{"compound": "InGaZnO4 with an amorphous structure", "system": "In atom (bonded to 5 O; 2.33 Å from the defect) at an O vacancy (charge +2; the missing O was bonded to 2 In, 1 Ga and 1 Zn; nearest metals In at 2.3 Å, In at 2.3 Å, Zn at 2.5 Å, Ga at 2.9 Å and Ga at 3.2 Å)", "method": "LAK on r²SCAN geometries", "remark": "such values missed their lab check, which had only other elements; a learned potential made the glass", "nuclear quadrupole interaction constant C_Q(¹¹⁵In) [MHz]": 91}